Calculated properties

Br6MnNb in R-3 by r2SCAN+U+rVV10 => calculated smallest direct gap 0.54 eV
tetragonal TlS in I4/mcm by DFT-HSE06 => calculated smallest direct gap 1.50 eV; vs measured: TlS (TlS II, α-NaFeO2 type, R-3m): optical gap 1.0 eV (298 K, high-pressure phase retained at ambient pressure, uncertainty 0.1 eV, optical absorption)
CrCs2Mn2Se4 in Ibam by DFT-HSE06 => calculated smallest direct gap 2.04 eV, mass per unit volume 4.43 g/cm3
Al2BaS4 in I-4 by DFT-HSE06 => calculated smallest direct gap 5.00 eV; vs measured: Al2BaS4 (cubic, Pa-3): band gap 4.1 eV
Ra(N3)2 in I422 by DFT-r2SCAN => calculated smallest direct gap 4.52 eV
F6MgSn2 in P21/c by DFT-HSE06 => calculated smallest direct gap 5.05 eV
CsH3Na2 in Immm by DFT-HSE06 => calculated smallest direct gap 4.37 eV
LuO3Tm in R-3 by DFT-HSE06 (remark: 4f levels left out) => calculated smallest direct gap 5.95 eV